Calculated properties

Crystal  Space group  Functional  Result
TiHfPb2O6  R3m  HSE06  total magnetic moment per atom 0.00 Bohr magnetons per atom
CoGeO4H2  Fdd2  r2SCAN+U  computed electronic band gap 2.34 eV
MoNiNaF6  P-31c  r2SCAN+U  ρ 4.07 g/cc; energy above the lowest-energy combination of other phases 15 meV per atom
Na3Bi5O12  Pm  r2SCAN  ρ 7.78 g/cc; energy above the lowest-energy combination of other phases 42 meV per atom; cohesive energy 3.68 eV atom⁻¹; total density of states (TDOS) at EF 0.11 per eV per atom